First-principles data

When W2NbSi6 (I4/mmm, #139) is calculated with DFT (PBEsol), the electronic DOS in a window of about ±0.2 eV centered on the Fermi energy is 0.218 states/eV per atom, the isotropic shear modulus μ (Hill approximation) is 175.9 GPa, the Hill-averaged Young's modulus is 415.0 GPa, the C11 is 362.6 GPa, the C12 is 154.1 GPa and the C13 is 102.9 GPa. When Ni7HfAs2(1 0 0) (I4/mmm, #139) (3.7 Å slab) is calculated with DFT (LDA), the electronic DOS in a window of about ±0.2 eV centered on the Fermi energy is 0.449 states/eV per atom. When Bi4PdRh(1 0 1) (P4/mmm, #123) (11.6 Å slab) is calculated with hybrid DFT (HSE06) (remark: doubtful: the k-mesh, or the interpolation on it, may be too coarse), the electronic DOS in a window of about ±0.2 eV centered on the Fermi energy is 0.363 states/eV per atom. When AlIn2Sb3(1 0 0) (Pmmn, #59) (5.0 Å slab) is calculated with hybrid DFT (HSE06) (remark: doubtful), the electronic DOS in a window of about ±0.2 eV centered on the Fermi energy is 0.244 states/eV per atom. We ran DFT (PBEsol) on In5AgMg4(1 1 0) (P4/mmm, #123) (4.5 Å slab) (remark: doubtful) and found that its electronic DOS in a window of about ±0.2 eV centered on the Fermi energy is 0.497 states/eV per atom. We ran DFT (r2SCAN) on the (100) surface of ZrTaW2C4 (P21/m) (11.9 Å film) and found that its electronic DOS in a window of about ±0.2 eV centered on the Fermi energy is 0.423 states/eV per atom. When Y3AsS2(10-10) (P-3m1, #164) (6.8 Å slab) is calculated with r²SCAN+rVV10, the electronic DOS in a window of about ±0.2 eV centered on the Fermi energy is 0.377 states/eV per atom. We ran DFT (PBEsol) on AlGaCu(1 0 1) (P4/nmm, #129) (9.9 Å slab) and found that its electronic DOS in a window of about ±0.2 eV centered on the Fermi energy is 0.466 states/eV per atom.